## CsGa(NH₂)F₃ [P2₁2₁2₁], (211)-oriented surface
r2SCAN results
E_surf: 0.16 J m⁻²

## MgIr₃O₆ [P2₁], (010)-oriented surface
r2SCAN results
E_surf: 1.47 J m⁻²